{"formula": "clean (0001) surface of ruthenium", "case": "reaction HfCpCl3 → Hf(C5H5)Cl2* + Cl* (HfCpCl3 = trichloro(cyclopentadienyl)hafnium) at a full inhibitor layer of bis(dimethylamino)dimethylsilane (bound by SiMe2(NMe2)2 → SiC6H17N2* + ½ H2; 1.9 per nm²), 1.57 nm² cell", "xc": "optB88-vdW//r2SCAN+rVV10", "remark": "not checked against measurements; the inhibitors move aside, over an unknown barrier", "reaction energy (from the separated reactants to the adsorbed products) [eV]": -1.02}